Calculated properties

Within PBE0-D3(BJ)//ωB97X-D3(BJ), gaseous Mo(CNMe) (name: (methyl isocyanide)molybdenum) (remark: not checked against measurements; a ground state's spin is unsure) is found to have an adiabatic ionisation potential (AIP) of 5.44 eV, a vertical first electron affinity of 0.59 eV and an adiabatic electron affinity (AEA) of 0.64 eV. Within HSE, a Si dangling bond (backed by one Ge, one O and one Si) near the interface of HfO$_2$/SiO$_2$ on Si$_{0.75}$Ge$_{0.25}$(001) strained to Si (0.6 Å into the Si0.75Ge0.25 from interface 1, the upper (001) face of Si0.75Ge0.25 against SiO2, total charge 0, reaction: Si-H + NH3 → Si-NH2 + H2) (remark: one path at one site in one model; an end point may not be fully relaxed; more than one step, with one saddle converged; the path dips below its end; the products have a lower arrangement; not checked against measurements) is found to have a reverse reaction barrier of 1.04 eV. splitting of CH$_2$C(C)CH$_2$* into co-products CH$_2$CC* and CH$_2$* on the (10-11) face of ruthenium was studied in r2SCAN+rVV10//rev-vdW-DF2 (remark: the same calculation in rev-vdW-DF2 missed its lab check), where its activation energy from the adsorbed reactant equals 0.76 eV. Within HSE, Al on Si's site next to In on Si's site in diamond cubic Si (Fd-3m) (in its lowest form at each charge) is found to have a formation energy change ΔE$_{form}$ at the VBM for defect charge -1 and a -1.5% hydrostatic change in cell volume of 155 meV, a formation energy change ΔE$_{form}$ at the VBM for defect charge -1 and a +1.5% hydrostatic change in cell volume of -153 meV, a strain-induced change in formation energy of the defect in charge state -1 with the Fermi level at the valence band maximum, most favourable orientation, (001) biaxial strain of -2% of 132 meV, a strain-induced change in formation energy of the defect in charge state -1 with the Fermi level at the valence band maximum, most favourable orientation, (001) biaxial strain of +2% of -450 meV, a change in defect formation energy at -1% strain under uniaxial stress along [110] for charge state -1, most favorable orientation, Fermi level at the VBM of -49 meV and a change in defect formation energy at +1% strain under uniaxial stress along [110] for charge state -1, most favorable orientation, Fermi level at the VBM of -129 meV. Within r2SCAN+rVV10, the band of the bend of OH bonded to two Hf (the highest in wavenumber of 3 such; one mode per cell) at the reacting site after the step OH* + EtSH → SEt* + H2O on hydroxylated monoclinic HfO$_2$(-111) slab carrying 2.3 bridging and 2.3 terminal OH groups per square nanometer (1.3 nm² cell) (remark: such values missed their lab check in r2SCAN+rVV10; the product may have lower forms) is found to have a harmonic normal-mode frequency of 1046 cm⁻¹ and a harmonic frequency of the deuterated isotopologue (D replacing H) of 760 cm⁻¹. A defect pair of substitutional Li on the Zn site and an interstitial H atom (Li$_{\mathrm{Zn}}$–H$_{\mathrm{i}}$) in monoclinic indium gallium zinc oxide (InGaZnO$_4$) (P2/m, #10) (Ga and Zn ordered in rows, charge +1, spin 1/2, about C1 symmetry, nucleus: Ga with 5 O at 1.85 to 2.10 Å, 1.98 Å from the atom with the most spin) was studied in PBEsol on HSE06 geometries (remark: the isotropic part lacks core polarization), where its isotropic hf interaction constant a of ⁶⁹Ga equals -42.5 MHz and its axial hyperfine coupling constant b of ⁶⁹Ga (with A∥ = a + 2b) equals -0.62 MHz. Within ωB97M-V//PBE0-D3(BJ), the gas-phase reaction SnCl3(NH2) → SnCl2(NH2) + Cl is found to have a bond strength as the dissociation enthalpy at T = 298 K of 353.5 kJ mol⁻¹, a free energy change ΔG for the reaction at 298 K, 1 bar of 314 kJ mol⁻¹, a free energy change ΔG for the reaction at 500 K, 1 bar of 286 kJ mol⁻¹ and a free energy change ΔG for the reaction at 700 K, 1 bar of 258 kJ mol⁻¹. oxygen vacancy in amorphous mixed In–Ga oxide, metal ratio In:Ga = 1:5 (180-atom sample no. 7) was studied in HSE (remark: a learned potential made the glass; not checked against measurements; the RPA puts such levels lower in energy), where its (+2/0) charge transition level below the conduction band minimum, between the most stable site of each charge state equals 0.01 eV.